Simulation summary

Task: estimate the r2SCAN+rVV10 result for V_Ga^0 in ordered Ga0.5Al1.5O3 in R3 (calculated in a cell of 40 atoms).
Answer: cell spin magnetic moment 3 Bohr magnetons and max. atomic spin moment m_s 0.478 Bohr magnetons

Q: What does AM05 give for Mo_Nb (site 2 of 2) in LaYNb2O8 in C2 (1 of 4 replaced)?
A: The cell spin magnetic moment is 1 Bohr magnetons and the max. atomic spin moment m_s is 0.407 Bohr magnetons.

Task: estimate the GGA-PBEsol result for Mg_Ag in Rb2AgSb in Cmcm (12.5% Mg-doped) (remark: doubtful).
Answer: cell spin magnetic moment 0.499 Bohr magnetons and max. atomic spin moment m_s 0.016 Bohr magnetons

Task: estimate the WC result for Se substituting for As in chalcopyrite BeSiAs2 in I-42d (1 in 16) (remark: doubtful).
Answer: cell spin magnetic moment 0.043 Bohr magnetons and max. atomic spin moment m_s 0.003 Bohr magnetons

Q: What does r²SCAN give for Hg_Bi (site 2 of 2) in NiBi2TiS6 in R3 (1 of 8 replaced) (remark: not the ground state; doubtful: the moment doesn't fit the electron count, so bands are partly filled on this k-mesh)?
A: The cell spin magnetic moment is 7.138 Bohr magnetons and the max. atomic spin moment m_s is 1.319 Bohr magnetons.

Task: estimate the GGA-PBEsol result for Al_Si in SnGe3Si2N8 in Imm2 (1 of 4 replaced) (remark: doubtful).
Answer: cell spin magnetic moment 0.331 Bohr magnetons and max. atomic spin moment m_s 0.031 Bohr magnetons

Q: What does GGA-PBE give for a neutral In vacancy in InPS4 in I-4 (30-atom cell)?
A: The cell spin magnetic moment is 0.999 Bohr magnetons and the max. atomic spin moment m_s is 0.233 Bohr magnetons.

Q: What does vdW-DF-C09 give for Mn substituting for Al (site 2 of 3) in GaAlN2 in P3m1 (1 in 12)?
A: The cell spin magnetic moment is 4 Bohr magnetons and the max. atomic spin moment m_s is 3.530 Bohr magnetons.

Task: estimate the r2SCANh result for Mg substituting for Al in Ga3AlN4 in Pmc21 (1 in 4) (remark: doubtful).
Answer: cell spin magnetic moment 0.003 Bohr magnetons and max. atomic spin moment m_s 0.004 Bohr magnetons

Task: estimate the WC result for Cd_Cu in Cu2ScGaO4 in P-3m1 (12.5% Cd-doped) (remark: doubtful).
Answer: cell spin magnetic moment 0.436 Bohr magnetons and max. atomic spin moment m_s 0.059 Bohr magnetons

Q: What does GGA-PBEsol give for H_i^0 in ordered Ge0.125Si0.875 in R3m (calculated in a cell of 32 atoms) (remark: doubtful)?
A: The cell spin magnetic moment is 0.023 Bohr magnetons and the max. atomic spin moment m_s is 0.002 Bohr magnetons.

Q: What does GGA-PBE give for Si_Cr^0 in a sheet of CrSiTe3 (calculated in a cell of 30 atoms) (remark: doubtful: the moment doesn't fit the electron count, so bands are partly filled on this k-mesh)?
A: The cell spin magnetic moment is 14.45 Bohr magnetons and the max. atomic spin moment m_s is 3.063 Bohr magnetons.

Task: estimate the GGA-PBE result for C_N (site 5 of 6) in ordered In0.5Al0.5N in P3m1 (5.56% C-doped) (remark: doubtful).
Answer: cell spin magnetic moment 0.120 Bohr magnetons and max. atomic spin moment m_s 0.058 Bohr magnetons

Q: What does GGA-PBE give for V_Al^0 (site 1 of 2) in ordered Ga0.25Al0.75N in P-42m (32-atom simulation cell, -3% equibiaxial strain parallel to (001))?
A: The cell spin magnetic moment is 3 Bohr magnetons and the max. atomic spin moment m_s is 0.701 Bohr magnetons.

Q: What does LDA give for Hg_Ga (site 1 of 4) in In3Ga4AlSe8 in P3m1 (25% Hg-doped) (remark: doubtful)?
A: The cell spin magnetic moment is 0.145 Bohr magnetons and the max. atomic spin moment m_s is 0.062 Bohr magnetons.

Task: estimate the r2SCAN0 result for Bi substituting for Si in β-Si3N4 in P63/m (1 in 12) (remark: doubtful).
Answer: cell spin magnetic moment 0.000 Bohr magnetons and max. atomic spin moment m_s 0.000 Bohr magnetons